A neutral I monovacancy in trigonal Y2CI2 in No. 164 (45 atoms per supercell, pure elements as reference) was studied in rVV10, where its defect formation enthalpy ΔH_f equals 2.67 eV.

Within r²SCAN, a neutral Ga antisite on the Al site (site 3 of 4) in trigonal Ga2Al4AsSb5 in No. 156 (36 atoms per supercell, pure elements as reference) is found to have a defect formation enthalpy ΔH_f of 0.30 eV.